{"formula": "a-InGaZnO4 (low density, 4.75 g/cc)", "case": "Ga atom (bonded to 4 O; 3.83 Å from the defect) at an O vacancy holding one H (charge -1; as H on metal; the missing O was bonded to 2 In and 1 Ga; nearest metals Ga at 1.8 Å, In at 2.2 Å, Zn at 2.7 Å, Ga at 3.0 Å and In at 3.2 Å)", "xc": "r²SCAN", "remark": "such values missed their lab check; a learned potential made the glass; it may ionize in a larger cell; metals trap two of the electrons, and in HSE06 such forms are almost never as stable as charge +1", "NQCC C_Q for Ga-71 [MHz]": -10.3, "electric field gradient asymmetry parameter": 0.14}